Relaxed structures from a DFT study of Ru on Ga's site in GaAs (F-43m)

They can include metastable forms and reference structures, such as a clean host or a free molecule. Learned potentials proposed many of the starting structures, and made any amorphous part.

A periodic cell (As128Ga127Ru, charge +1), relaxed in r2SCAN:
256
Lattice="-11.3357 11.3357 11.3357 11.3357 -11.3357 11.3357 11.3357 11.3357 -11.3357" pbc="T T T"
Ga 11.311 8.503 -8.503
Ga 8.503 11.311 -8.503
As 7.081 7.082 -7.081
As 12.753 7.095 -7.095
As 9.916 9.917 -7.075
As 7.095 12.753 -7.095
Ga 5.663 5.664 -5.663
Ga 11.328 5.673 -5.673
Ga 8.494 8.494 -5.659
Ga 5.673 11.328 -5.673
As 12.751 4.257 -4.256
As 4.256 12.752 -4.257
As 7.081 4.248 -4.248
As 4.248 7.082 -4.248
As 9.917 7.083 -4.247
As 7.083 9.917 -4.247
Ga 5.668 2.83 -2.829
Ga 11.334 2.837 -2.837
Ga 16.994 2.842 -2.841
Ga 2.829 5.668 -2.829
Ga 8.498 5.664 -2.83
Ga 14.166 5.672 -2.837
Ga 5.664 8.499 -2.831
Ga 11.334 8.501 -2.831
Ga 2.837 11.334 -2.837
Ga 8.501 11.335 -2.831
Ga 5.671 14.166 -2.837
Ga 2.841 16.995 -2.841
As 1.368 1.369 -1.368
As 7.088 1.417 -1.416
As 12.751 1.419 -1.419
As 18.41 1.419 -1.419
As 4.24 4.241 -1.417
As 9.919 4.251 -1.416
As 15.583 4.252 -1.418
As 1.416 7.088 -1.416
As 7.079 7.079 -1.416
As 12.752 7.085 -1.416
As 4.25 9.92 -1.416
As 9.916 9.917 -1.415
As 1.418 12.751 -1.419
As 7.084 12.752 -1.416
As 4.252 15.583 -1.418
As 1.419 18.411 -1.419
Ru 0 0 0
Ga 5.675 0 0
Ga 11.335 0 0
Ga 16.995 0 0
Ga 2.832 2.833 0.025
Ga 8.504 2.835 0.001
Ga 14.166 2.834 -0.001
Ga 0 5.676 0
Ga 5.662 5.663 0.008
Ga 11.335 5.668 0
Ga 2.834 8.505 0.001
Ga 8.498 8.499 0.002
Ga 0 11.336 0
Ga 5.667 11.336 0
Ga 2.834 14.167 -0.001
Ga 0 16.996 0
As 1.368 -1.368 1.369
As 7.088 -1.416 1.417
As 12.751 -1.419 1.419
As 18.41 -1.419 1.419
As -1.369 1.369 1.369
As 4.26 1.419 1.419
As 9.92 1.419 1.419
As 15.583 1.416 1.417
As 1.419 4.261 1.419
As 7.088 4.253 1.419
As 12.751 4.251 1.417
As -1.417 7.088 1.417
As 4.252 7.088 1.419
As 9.919 7.085 1.416
As 1.418 9.92 1.419
As 7.084 9.919 1.416
As -1.419 12.751 1.419
As 4.25 12.752 1.417
As 1.416 15.583 1.417
As -1.42 18.411 1.419
Ga 5.668 -2.829 2.83
Ga 11.333 -2.837 2.837
Ga 16.994 -2.841 2.842
Ga 2.832 0.025 2.833
Ga 8.504 0.001 2.835
Ga 14.166 -0.001 2.835
Ga 0.024 2.833 2.833
Ga 5.676 2.842 2.842
Ga 11.337 2.837 2.837
Ga 17.003 2.83 2.83
Ga -2.83 5.668 2.83
Ga 2.841 5.677 2.842
Ga 8.505 5.672 2.837
Ga 14.172 5.664 2.831
Ga 0.001 8.505 2.835
Ga 5.671 8.505 2.837
Ga 11.336 8.501 2.831
Ga -2.838 11.334 2.837
Ga 2.837 11.337 2.837
Ga 8.501 11.337 2.831
Ga -0.002 14.167 2.835
Ga 5.664 14.173 2.831
Ga -2.842 16.995 2.842
Ga 2.829 17.003 2.83
As 7.081 -4.248 4.249
As 4.24 -1.417 4.241
As -1.418 4.241 4.241
As 15.589 4.248 4.249
As -4.249 7.082 4.249
As 12.754 7.083 4.248
As 9.919 9.919 4.247
As 7.083 12.754 4.248
As 4.248 15.59 4.249
As 12.751 -4.257 4.257
As 9.919 -1.417 4.251
As 15.583 -1.418 4.253
As 1.419 1.419 4.261
As 7.088 1.419 4.253
As 12.751 1.417 4.251
As 4.254 4.254 4.254
As 9.919 4.257 4.257
As 1.418 7.088 4.253
As 7.087 7.088 4.254
As -1.417 9.919 4.251
As 4.256 9.92 4.257
As -4.257 12.752 4.257
As 1.416 12.752 4.251
As -1.419 15.583 4.253
Ga 5.663 -5.664 5.664
Ga 11.328 -5.673 5.673
Ga 2.829 -2.83 5.668
Ga 8.498 -2.831 5.664
Ga 14.166 -2.837 5.672
Ga 0 0 5.676
Ga 5.662 0.008 5.663
Ga 11.335 0 5.668
Ga -2.83 2.83 5.668
Ga 2.841 2.842 5.677
Ga 8.505 2.837 5.672
Ga 14.172 2.831 5.664
Ga -5.664 5.664 5.664
Ga 0.007 5.663 5.663
Ga 5.672 5.672 5.672
Ga 11.343 5.673 5.673
Ga -2.831 8.499 5.664
Ga 2.836 8.505 5.672
Ga 8.506 8.506 5.668
Ga -5.673 11.328 5.673
Ga 0 11.336 5.668
Ga 5.672 11.343 5.673
Ga -2.837 14.166 5.672
Ga 2.83 14.173 5.664
As 7.081 -7.082 7.082
As 12.753 -7.095 7.095
As 4.248 -4.248 7.082
As 9.917 -4.247 7.084
As 1.416 -1.416 7.089
As 7.078 -1.416 7.079
As 12.752 -1.416 7.085
As -1.417 1.417 7.089
As 4.252 1.419 7.088
As 9.919 1.416 7.085
As -4.249 4.248 7.082
As 12.754 4.248 7.084
As 1.418 4.252 7.088
As 7.087 4.254 7.088
As -7.082 7.082 7.082
As -1.416 7.079 7.079
As 4.254 7.087 7.088
As 9.918 7.095 7.095
As -4.248 9.917 7.084
As 1.416 9.919 7.085
As 7.095 9.918 7.095
As -7.096 12.753 7.095
As -1.417 12.752 7.085
As 4.247 12.754 7.084
Ga 11.311 -8.503 8.503
Ga 8.494 -5.659 8.494
Ga 5.664 -2.831 8.499
Ga 11.334 -2.831 8.502
Ga 2.834 0.001 8.505
Ga 8.498 0.002 8.499
Ga 0.001 2.834 8.505
Ga 5.671 2.837 8.505
Ga 11.336 2.831 8.502
Ga -2.831 5.664 8.499
Ga 2.836 5.672 8.505
Ga 8.506 5.668 8.506
Ga -5.66 8.494 8.494
Ga 0.001 8.499 8.499
Ga 5.667 8.506 8.506
Ga 11.36 8.503 8.503
Ga -8.504 11.311 8.503
Ga -2.832 11.335 8.502
Ga 2.831 11.337 8.502
Ga 8.503 11.361 8.503
As 9.916 -7.075 9.917
As 7.083 -4.248 9.917
As 4.25 -1.417 9.92
As 9.916 -1.415 9.917
As 1.418 1.419 9.92
As 7.084 1.416 9.919
As 9.919 4.247 9.919
As -1.417 4.251 9.92
As 4.256 4.257 9.92
As -4.248 7.083 9.917
As 1.416 7.085 9.919
As 7.095 7.095 9.918
As -7.075 9.917 9.917
As -1.416 9.917 9.917
As 4.247 9.919 9.919
As 9.967 9.967 9.967
Ga 8.503 -8.503 11.311
Ga 5.673 -5.673 11.328
Ga 2.837 -2.837 11.334
Ga 8.501 -2.831 11.335
Ga 0 0 11.336
Ga 5.667 0 11.336
Ga -2.838 2.837 11.334
Ga 2.837 2.837 11.338
Ga 8.501 2.831 11.337
Ga -5.673 5.673 11.328
Ga -0.001 5.668 11.336
Ga 5.672 5.673 11.343
Ga -8.504 8.503 11.311
Ga -2.832 8.501 11.335
Ga 2.831 8.501 11.337
Ga 8.503 8.503 11.361
As 7.095 -7.095 12.754
As 4.256 -4.257 12.752
As 1.418 -1.419 12.751
As 7.084 -1.416 12.753
As -1.419 1.419 12.751
As 4.25 1.417 12.752
As 7.083 4.248 12.754
As -4.257 4.257 12.752
As 1.416 4.251 12.752
As -7.096 7.095 12.753
As -1.417 7.085 12.753
As 4.247 7.083 12.754
Ga 5.671 -2.837 14.167
Ga 2.834 -0.001 14.167
Ga -0.002 2.834 14.167
Ga 5.664 2.831 14.173
Ga -2.837 5.672 14.167
Ga 2.83 5.664 14.173
As 4.252 -1.418 15.583
As 1.416 1.417 15.583
As 4.248 4.248 15.59
As -1.419 4.252 15.583
Ga 2.841 -2.841 16.995
Ga 0 0 16.996
Ga -2.842 2.842 16.995
Ga 2.829 2.83 17.003
As 1.419 -1.419 18.411
As -1.419 1.419 18.411

A periodic cell (As128Ga127Ru, net moment 1 μB), relaxed in r2SCAN:
256
Lattice="-11.3357 11.3357 11.3357 11.3357 -11.3357 11.3357 11.3357 11.3357 -11.3357" pbc="T T T"
Ga 11.332 8.511 -8.51
Ga 8.501 11.334 -8.499
As 12.753 7.091 -7.091
As 9.917 9.917 -7.083
As 7.085 12.751 -7.083
Ga 11.336 5.67 -5.67
Ga 8.498 8.498 -5.667
Ga 5.665 11.333 -5.667
As 12.755 4.252 -4.252
As 9.917 7.083 -4.251
As 4.25 12.753 -4.251
As 7.077 4.25 -4.249
As 7.077 9.912 -4.25
As 9.917 12.749 -4.25
As 4.25 18.417 -4.25
Ga 5.655 2.834 -2.834
Ga 11.337 2.834 -2.834
Ga 17.02 2.834 -2.834
Ga 8.498 5.665 -2.836
Ga 14.176 5.665 -2.835
Ga 5.655 8.492 -2.833
Ga 11.337 8.498 -2.835
Ga 8.498 11.331 -2.834
Ga 5.667 14.17 -2.834
Ga 2.832 17.002 -2.833
As 7.077 1.418 -1.418
As 12.755 1.415 -1.415
As 18.448 1.423 -1.423
As 9.916 4.246 -1.421
As 15.595 4.248 -1.419
As 4.243 4.253 -1.414
As 1.415 7.096 -1.403
As 7.08 7.082 -1.419
As 12.755 7.08 -1.42
As 4.25 9.922 -1.418
As 9.918 9.915 -1.419
As 1.417 12.754 -1.415
As 7.085 12.753 -1.418
As 4.25 15.586 -1.416
As 1.415 18.418 -1.417
Ga 5.655 0.004 -0.004
Ga 11.336 -0.003 0.003
Ga 17.021 0.006 -0.006
Ga 2.799 2.846 -0.019
Ga 8.498 2.832 -0.002
Ga 14.176 2.832 -0.002
Ga 5.663 5.668 0.001
Ga 11.337 5.658 -0.009
Ga 2.836 8.511 0.005
Ga 8.5 8.498 -0.005
Ga -0.001 11.338 0.003
Ga 5.668 11.337 -0.002
Ga 11.335 11.333 -0.003
Ga 2.835 14.17 0.003
Ga 0 17.002 0.003
Ga 0.003 5.721 0.054
As 1.412 -1.4 1.4
As 7.077 -1.413 1.414
As 12.753 -1.423 1.423
As 18.423 -1.418 1.418
As -1.417 1.419 1.423
As 4.229 1.422 1.402
As 9.917 1.417 1.415
As 15.595 1.415 1.413
As 7.08 4.248 1.414
As 12.755 4.247 1.413
As 1.415 4.264 1.429
As 4.249 7.087 1.419
As 9.915 7.069 1.402
As 1.418 9.926 1.423
As 7.081 9.916 1.411
As 12.753 9.913 1.41
As -1.418 12.755 1.421
As 4.256 12.754 1.42
As 9.918 12.751 1.413
As 1.419 15.587 1.421
As -1.419 18.418 1.419
As -1.427 7.121 1.453
Ga 5.667 -2.833 2.834
Ga 11.332 -2.843 2.843
Ga 17.002 -2.835 2.835
Ga 2.829 0.003 2.83
Ga 8.498 0.001 2.83
Ga 14.173 -0.001 2.832
Ga 0.001 2.838 2.837
Ga 5.655 2.835 2.825
Ga 11.337 2.833 2.831
Ga 17.011 2.832 2.83
Ga -2.835 5.673 2.843
Ga 2.836 5.672 2.843
Ga 8.5 5.663 2.831
Ga 14.172 5.663 2.83
Ga 5.667 8.502 2.834
Ga 11.338 8.479 2.811
Ga -2.836 11.34 2.837
Ga 2.837 11.34 2.838
Ga 8.5 11.33 2.826
Ga 0.001 14.171 2.838
Ga 5.675 14.171 2.838
Ga -2.838 17.002 2.838
Ga 2.838 17.004 2.836
Ga 0.002 8.525 2.857
As 4.248 -1.415 4.247
As 9.917 -1.415 4.249
As 7.077 1.418 4.244
As 12.755 1.417 4.248
As 9.918 4.248 4.248
As 15.591 4.249 4.248
As 7.081 7.079 4.248
As 12.753 7.078 4.245
As 9.909 9.882 4.215
As 7.087 -4.25 4.25
As 12.748 -4.268 4.268
As 18.413 -4.255 4.255
As 15.584 -1.421 4.253
As 1.415 1.417 4.253
As 4.25 4.25 4.255
As -1.418 4.253 4.255
As -4.254 7.088 4.257
As 1.418 7.091 4.258
As -1.42 9.934 4.266
As 4.253 9.92 4.253
As 7.095 12.748 4.254
As -4.256 12.755 4.254
As 1.42 12.756 4.256
As -1.418 15.587 4.253
As 4.259 15.588 4.255
Ga 11.339 11.282 5.614
Ga 5.685 -5.674 5.674
Ga 11.322 -5.691 5.691
Ga 16.991 -5.672 5.672
Ga 2.838 -2.836 5.667
Ga 8.501 -2.832 5.667
Ga 14.165 -2.838 5.671
Ga 0 -0.003 5.669
Ga 5.665 0.001 5.665
Ga 11.336 0.001 5.665
Ga -2.834 2.833 5.67
Ga 2.832 2.833 5.67
Ga 8.498 2.834 5.663
Ga 14.171 2.833 5.665
Ga -5.668 5.666 5.67
Ga -0.001 5.671 5.671
Ga 5.668 5.665 5.669
Ga 11.335 5.665 5.665
Ga -2.836 8.505 5.673
Ga 2.837 8.505 5.673
Ga 8.5 8.493 5.662
Ga 14.172 8.493 5.663
Ga 0.002 11.345 5.678
Ga 5.672 11.336 5.668
Ga -2.838 14.172 5.671
Ga 2.84 14.171 5.67
As 7.112 -7.091 7.091
As 4.259 -4.255 7.083
As 15.564 -4.266 7.09
As 9.918 -4.245 7.087
As 1.419 -1.421 7.085
As 7.084 -1.415 7.083
As 12.75 -1.415 7.085
As 4.25 1.417 7.085
As 9.917 1.418 7.082
As 7.085 4.249 7.085
As 12.753 4.249 7.083
As -4.25 4.251 7.086
As 1.417 4.252 7.086
As -1.418 7.088 7.088
As 4.256 7.088 7.087
As 9.918 7.081 7.083
As -4.256 9.921 7.087
As 1.42 9.923 7.089
As 7.095 9.922 7.081
As 12.75 9.907 7.072
As -1.42 12.757 7.09
As 4.259 12.755 7.087
As 12.677 -7.163 7.164
Ru 11.241 -8.502 8.502
Ga 8.53 -5.674 8.515
Ga 14.135 -5.687 8.515
Ga 5.675 -2.838 8.5
Ga 11.336 -2.831 8.506
Ga 2.835 -0.003 8.501
Ga 8.502 0.002 8.501
Ga 14.167 0.002 8.501
Ga -0.002 2.834 8.502
Ga 5.667 2.834 8.502
Ga 11.334 2.834 8.502
Ga -2.838 5.673 8.502
Ga 2.835 5.671 8.503
Ga 8.502 5.666 8.503
Ga -5.68 8.511 8.501
Ga 0.001 8.505 8.503
Ga 5.675 8.506 8.504
Ga 11.336 8.499 8.498
Ga -2.838 11.338 8.504
Ga 2.84 11.338 8.503
Ga 8.53 11.341 8.489
As 12.677 -9.84 9.84
As 10.004 -7.056 9.948
As 7.095 -4.254 9.923
As 4.256 -1.42 9.917
As 9.918 -1.413 9.921
As 1.417 1.415 9.918
As 7.085 1.418 9.919
As -1.418 4.254 9.918
As 4.25 4.251 9.918
As 9.917 4.25 9.922
As -4.258 7.092 9.918
As 1.419 7.088 9.919
As 7.085 7.083 9.921
As -7.107 9.934 9.913
As -1.418 9.921 9.919
As 4.259 9.923 9.921
As 9.918 9.912 9.916
Ga 11.322 -11.313 11.313
Ga 8.53 -8.488 11.33
Ga 5.672 -5.668 11.336
Ga 2.837 -2.838 11.331
Ga 8.5 -2.825 11.341
Ga 5.668 0.002 11.335
Ga -2.834 2.835 11.334
Ga 2.832 2.835 11.334
Ga 8.498 2.834 11.341
Ga -5.671 5.67 11.335
Ga 0 5.67 11.335
Ga 5.665 5.667 11.338
Ga -8.506 8.506 11.333
Ga -2.838 8.506 11.335
Ga 2.838 8.504 11.337
Ga 8.501 8.499 11.337
As 7.095 -7.081 12.749
As 4.249 1.418 12.749
As 4.253 -4.252 12.751
As 7.081 -1.411 12.756
As 7.077 4.25 12.76
As -4.251 4.253 12.751
As 1.415 4.251 12.751
As -7.088 7.089 12.751
As -1.419 7.087 12.751
As 4.248 7.083 12.757
Ga 5.667 -2.834 14.17
Ga 2.836 -0.005 14.161
Ga 0.001 2.829 14.167
Ga 5.655 2.833 14.179
Ga -2.834 5.669 14.167
Ga 2.829 5.664 14.174
As 4.249 -1.419 15.585
As 1.415 1.404 15.575
As -1.417 4.248 15.58
As 4.229 4.245 15.602
Ga 5.663 -0.001 17.003
Ga -2.805 2.82 17.01
Ga 2.799 2.821 17.023
As -1.332 1.388 18.392
As 4.243 1.414 18.418
Ga 2.799 0.019 19.825

A periodic cell (As128Ga127Ru, charge -1, net moment 2 μB), relaxed in r2SCAN:
256
Lattice="-11.3357 11.3357 11.3357 11.3357 -11.3357 11.3357 11.3357 11.3357 -11.3357" pbc="T T T"
Ga 11.331 8.542 -8.541
Ga 8.495 11.364 -8.493
As 7.087 7.088 -7.088
As 12.744 7.105 -7.105
As 9.909 9.924 -7.089
As 7.065 12.758 -7.064
Ga 5.671 5.672 -5.672
Ga 11.339 5.68 -5.68
Ga 8.505 8.507 -5.672
Ga 5.657 11.34 -5.657
As 7.091 4.256 -4.255
As 12.753 4.256 -4.256
As 4.253 7.088 -4.254
As 9.921 7.088 -4.253
As 7.083 9.92 -4.251
As 4.241 12.754 -4.24
Ga 5.671 2.841 -2.841
Ga 11.338 2.837 -2.837
Ga 17.02 2.822 -2.822
Ga 2.84 5.668 -2.836
Ga 8.507 5.671 -2.837
Ga 14.174 5.666 -2.835
Ga 5.67 8.504 -2.834
Ga 11.339 8.503 -2.837
Ga 2.828 11.335 -2.828
Ga 8.502 11.338 -2.836
Ga 5.664 14.172 -2.828
Ga 2.828 17.008 -2.829
As 1.445 1.373 -1.373
As 7.081 1.419 -1.418
As 12.755 1.418 -1.418
As 18.44 1.408 -1.408
As 15.592 4.248 -1.418
As 4.271 4.27 -1.422
As 9.92 4.251 -1.417
As 1.416 7.079 -1.416
As 7.095 7.094 -1.418
As 12.754 7.084 -1.418
As 4.249 9.918 -1.415
As 9.922 9.922 -1.419
As 1.414 12.754 -1.413
As 7.084 12.753 -1.415
As 4.247 15.589 -1.414
Ga 5.656 0.002 -0.002
Ga 11.336 0 0
Ga 17.017 -0.004 0.004
Ga 2.842 2.84 -0.028
Ga 8.499 2.833 -0.002
Ga 14.174 2.833 0.001
Ga 0.003 5.653 0.004
Ga 5.678 5.678 -0.004
Ga 11.337 5.668 0.001
Ga 2.832 8.497 -0.001
Ga 8.507 8.507 0
Ga -0.001 11.334 0
Ga 5.667 11.335 0.002
Ga 2.832 14.173 0.004
As 1.33 -1.329 1.33
As 7.079 -1.416 1.416
As 12.754 -1.417 1.417
As 18.434 -1.417 1.417
As -1.374 1.373 1.446
As 4.247 1.426 1.412
As 9.916 1.413 1.414
As 15.591 1.416 1.417
As 1.416 4.236 1.417
As 12.754 4.25 1.417
As 7.084 4.252 1.416
As -1.417 7.079 1.417
As 4.249 7.082 1.417
As 9.92 7.086 1.418
As 1.417 9.917 1.417
As 7.085 9.919 1.419
As -1.414 12.754 1.414
As 4.251 12.753 1.42
As 1.415 15.592 1.416
Ga 5.657 -2.832 2.832
Ga 11.337 -2.835 2.836
Ga 17.013 -2.826 2.826
Ga 2.794 0.005 2.795
Ga 8.498 -0.004 2.833
Ga 14.174 0.001 2.833
Ga -0.029 2.84 2.842
Ga 5.663 2.83 2.829
Ga 11.335 2.828 2.829
Ga 17.003 2.837 2.84
Ga -2.837 5.668 2.84
Ga 2.825 5.658 2.826
Ga 8.501 5.666 2.832
Ga 14.167 5.671 2.837
Ga -0.002 8.497 2.833
Ga 5.664 8.499 2.832
Ga 11.334 8.503 2.839
Ga -2.828 11.335 2.829
Ga 2.835 11.334 2.835
Ga 8.502 11.335 2.84
Ga 0.004 14.173 2.833
Ga 5.669 14.171 2.839
Ga -2.83 17.008 2.829
Ga 2.831 17.014 2.832
As 7.079 -4.25 4.25
As 4.23 -1.409 4.231
As 1.411 1.426 4.247
As 7.082 1.414 4.248
As 4.247 4.248 4.248
As 9.917 4.241 4.242
As 7.081 7.082 4.248
As -4.241 12.754 4.242
As -1.414 15.589 4.248
As 4.249 15.592 4.25
As 12.752 -4.254 4.254
As 9.917 -1.419 4.252
As 15.588 -1.417 4.25
As 12.753 1.415 4.25
As -1.423 4.27 4.271
As 15.582 4.254 4.254
As -4.254 7.088 4.253
As 1.416 7.082 4.25
As 12.752 7.086 4.254
As -1.416 9.918 4.25
As 4.253 9.919 4.254
As 9.919 9.919 4.256
As 1.419 12.753 4.252
As 7.087 12.754 4.258
Ga 5.671 -5.671 5.671
Ga 11.339 -5.676 5.676
Ga 2.831 -2.832 5.657
Ga 8.5 -2.839 5.67
Ga 14.171 -2.832 5.665
Ga -0.003 0.002 5.656
Ga 5.655 -0.004 5.656
Ga 11.335 -0.002 5.668
Ga -2.842 2.841 5.672
Ga 2.828 2.83 5.664
Ga 8.498 2.828 5.665
Ga 14.167 2.835 5.67
Ga -5.673 5.672 5.672
Ga -0.005 5.678 5.679
Ga 5.663 5.664 5.664
Ga 11.331 5.657 5.658
Ga -2.835 8.504 5.67
Ga 2.831 8.499 5.665
Ga 8.498 8.496 5.668
Ga -5.658 11.34 5.658
Ga 0.001 11.335 5.668
Ga 5.675 11.332 5.675
Ga -2.829 14.172 5.665
Ga 2.838 14.171 5.67
As 7.088 -7.089 7.089
As 12.755 -7.093 7.094
As 9.917 -4.258 7.088
As 4.249 -4.249 7.08
As 1.415 -1.416 7.08
As 7.079 -1.418 7.08
As 12.752 -1.419 7.086
As -1.419 1.418 7.082
As 4.248 1.414 7.083
As 9.918 1.416 7.085
As 7.079 4.244 7.08
As -4.256 4.256 7.092
As 1.415 4.252 7.085
As 12.75 4.251 7.084
As -7.088 7.088 7.088
As -1.419 7.094 7.095
As 4.247 7.082 7.082
As 9.913 7.065 7.066
As -4.251 9.92 7.084
As 1.418 9.919 7.086
As 7.092 9.915 7.093
As -7.065 12.758 7.066
As -1.416 12.753 7.085
As 4.257 12.754 7.088
Ga 11.371 -8.536 8.537
Ga 8.513 -5.685 8.514
Ga 5.669 -2.839 8.501
Ga 11.336 -2.84 8.503
Ga 2.832 -0.004 8.499
Ga 8.499 -0.002 8.499
Ga -0.003 2.833 8.499
Ga 5.664 2.828 8.499
Ga 11.333 2.836 8.503
Ga -2.837 5.671 8.507
Ga 2.831 5.665 8.501
Ga 8.494 5.664 8.495
Ga -5.672 8.507 8.506
Ga 0 8.507 8.508
Ga 5.667 8.496 8.499
Ga 11.307 8.494 8.496
Ga -2.837 11.338 8.503
Ga 2.839 11.335 8.503
Ga 8.535 11.3 8.536
Ga -8.494 11.363 8.496
As 9.927 -7.106 9.928
As 7.088 -4.258 9.918
As 4.251 -1.419 9.918
As 9.917 -1.42 9.918
As 1.414 1.413 9.917
As 7.084 1.415 9.919
As 4.241 4.24 9.917
As -1.418 4.251 9.92
As 9.917 4.254 9.917
As -4.254 7.088 9.922
As 1.417 7.086 9.921
As 7.065 7.065 9.913
As 12.747 7.089 9.91
As -7.089 9.924 9.91
As -1.419 9.922 9.923
As 4.255 9.919 9.919
As 9.961 9.891 9.963
Ru 11.297 -11.297 11.298
Ga 5.675 -5.675 11.34
Ga 2.835 -2.835 11.337
Ga 8.502 -2.84 11.337
Ga -0.001 0 11.337
Ga 5.667 -0.002 11.336
Ga -2.837 2.837 11.338
Ga 2.828 2.828 11.336
Ga 8.502 2.836 11.333
Ga -5.68 5.68 11.34
Ga 0 5.668 11.337
Ga 5.657 5.657 11.331
Ga 11.333 5.68 11.334
Ga -8.542 8.541 11.331
Ga -2.838 8.503 11.34
Ga 2.838 8.503 11.335
Ga 8.495 8.494 11.308
Ga 8.535 -8.536 11.371
As -7.106 7.105 12.744
As 9.909 7.089 12.747
As 7.092 -7.093 12.756
As 4.253 -4.254 12.753
As 1.417 -1.417 12.755
As 7.085 -1.419 12.752
As -1.419 1.418 12.756
As 4.249 1.415 12.754
As 1.416 4.25 12.755
As -4.257 4.256 12.754
As 7.083 4.251 12.751
As -1.418 7.084 12.755
As 4.253 7.086 12.752
Ga 5.664 -2.832 14.172
Ga 2.832 0.001 14.174
Ga 0 2.833 14.175
Ga 5.67 2.835 14.167
Ga -2.835 5.666 14.175
Ga 2.836 5.671 14.168
As 4.249 -1.417 15.589
As 1.416 1.416 15.592
As -1.419 4.247 15.593
As 4.253 4.254 15.583
Ga 2.825 -2.826 17.014
Ga 0.003 -0.004 17.018
Ga -2.823 2.822 17.021
Ga 2.84 2.837 17.004
As 1.416 -1.417 18.435
As -1.409 1.408 18.441
